Calculated properties

PBE0-D3(BJ)//ωB97X-D3(BJ) gives the reactant complex of the gas-phase protolysis Nb((CH3)3CN)(N(CH3)2)3 + (CH3)3CNH2 → Nb((CH3)3CNH)((CH3)3CN)(N(CH3)2)2 + HN(CH3)2 (singlet) (remark: not checked against measurements) a ΔH(298 K) relative to separated reactants of -33.1 kJ/mol.
PW6B95-D3(BJ)//ωB97X-D3(BJ) predicts that the reactant complex of the gas-phase ligand exchange ReCl5 + SiH2Cl2 → ReHCl4 + SiHCl3 (triplet) (remark: not checked against measurements; strong spin-orbit coupling is left out) has a ΔH(298 K) relative to separated reactants of -12.8 kJ/mol.
PW6B95-D3(BJ)//ωB97X-D3(BJ) predicts that the gas-phase pre-insertion complex of NiCl2 and SiHCl leading to Ni(SiHCl2)Cl (triplet multiplicity) (remark: not checked against measurements) has a ΔH(298 K) relative to separated reactants of -114.2 kJ/mol.
PW6B95-D3(BJ)//ωB97X-D3(BJ) predicts that an intermediate of the gas-phase ligand exchange NbH3Cp2 + Al(CH3)3 → NbH3(CH3)Cp + Al(CH3)2Cp (singlet, with both the reactant and the product bonds) (remark: not checked against measurements) has a ΔH(298 K) relative to separated reactants of 101.6 kJ/mol.
ωB97M-V//ωB97X-D3(BJ) predicts that the reactant complex for gas-phase oxidative addition of PH3 to RhCl(PF3) to give RhH(PH2)Cl(PF3) (triplet multiplicity) (remark: not checked against measurements) has a ΔH(298 K) relative to separated reactants of -91.9 kJ/mol.
r2SCAN-D4//ωB97X-D3(BJ) gives the product complex of the gas-phase reaction HfCp2Cl2 + Si(OSiH3)3 → HfCp2Cl + SiCl(OSiH3)3 (doublet; second reactant: a molecular model of an E′ centre, which is a threefold Si with an unpaired electron; surface modeled: silica) (remark: not checked against measurements; strong spin-orbit coupling is left out) a ΔH(298 K) relative to separated reactants of -63.4 kJ/mol.
r2SCAN-D4//ωB97X-D3(BJ) predicts that an intermediate species in the formation of V(BCl2O)Cl4 from VOCl3 and BCl3 by gas-phase addition (singlet, with both the reactant and the product bonds) (remark: not checked against measurements) has a ΔH(298 K) relative to separated reactants of 35.6 kJ/mol.
ωB97M-V//ωB97X-D3(BJ) predicts that an intermediate of the gas-phase reaction RuCp2 + Si(NH2)(OSiH3)3 → Ru(NH2)Cp + Si(OSiH3)3(cyclo[CHCHCHCHCH]) (singlet, with both the old and the new bonds; second reactant: a molecular model of an amino group on oxide; surface modeled: silicon oxynitride) (remark: not checked against measurements) has a ΔH(298 K) relative to separated reactants of 172.7 kJ/mol.
PBE0-D3(BJ)//ωB97X-D3(BJ) gives the post-reaction complex of the ligand exchange GeH2Cl2 + AlH3 → GeH3Cl + AlH2Cl in the gas phase (singlet state) (remark: not checked against measurements) a ΔH(298 K) relative to separated reactants of -142.1 kJ/mol.
PBE0-D3(BJ)//ωB97X-D3(BJ) gives the reactant complex of the gas-phase ligand exchange BCl3 + Si(CH3)3(N(CH3)2) → BCl2N(CH3)2 + SiCl(CH3)3 (singlet state) (remark: not checked against measurements) a ΔH(298 K) relative to separated reactants of -107.0 kJ/mol.
ωB97M-V//ωB97X-D3(BJ) predicts that the post-reaction complex of the ligand exchange GaH2(CH3) + AlH3 → GaH3 + AlH2(CH3) in the gas phase (singlet state) (remark: not checked against measurements) has a ΔH(298 K) relative to separated reactants of -134.6 kJ/mol.
PW6B95-D3(BJ)//ωB97X-D3(BJ) gives the reactant complex of the gas-phase abstraction Rh(C2H4)2(acac) + Cl → Rh(CH3C(O)CHC(CH2)O)(C2H4)2 + HCl (doublet; acac: acetylacetonate) (remark: not checked against measurements) a ΔH(298 K) relative to separated reactants of -175.7 kJ/mol.
ωB97M-V//ωB97X-D3(BJ) predicts that the product complex of the gas-phase ligand exchange RhH2Cl + BH3 → RhH3 + BH2Cl (singlet) (remark: not checked against measurements) has a ΔH(298 K) relative to separated reactants of -179.0 kJ/mol.
PW6B95-D3(BJ)//ωB97X-D3(BJ) predicts that the reactant-side complex (gas-phase protolysis, Ta(NH2)2Br3 + NH3 → Ta(NH2)3Br2 + HBr) (singlet state) (remark: not checked against measurements) has a ΔH(298 K) relative to separated reactants of -101.1 kJ/mol.
PBE0-D3(BJ)//ωB97X-D3(BJ) (ωB97X-V for some structures) gives the post-reaction complex of the ligand exchange MoHCl4 + AlH3 → MoH2Cl3 + AlH2Cl in the gas phase (multiplicity: doublet) (remark: not checked against measurements) a ΔH(298 K) relative to separated reactants of -248.2 kJ/mol.
ωB97M-V//ωB97X-D3(BJ) gives the reactant-side complex (gas-phase protolysis, Al(CH3)2Cl + CH3SH → Al(CH3S)(CH3)Cl + CH4) (singlet state) (remark: not checked against measurements) a ΔH(298 K) relative to separated reactants of -68.3 kJ/mol.